{"formula": "α-quartz silica", "case": "substitutional rhenium impurity at the silicon site (Re_Si)", "xc": "HSE06 hybrid DFT", "Re–O nearest-neighbour bond length for charge +2 [Å]": 1.76, "rhenium displacement from the lattice site in the +2 charge state [Å]": 0.01, "Re–O nearest-neighbour bond length for charge +1 [Å]": 1.82, "rhenium displacement from the lattice site in the +1 charge state [Å]": 0.04, "Re–O nearest-neighbour bond length for charge 0 [Å]": 1.85, "rhenium displacement from the lattice site in the 0 charge state [Å]": 0.06}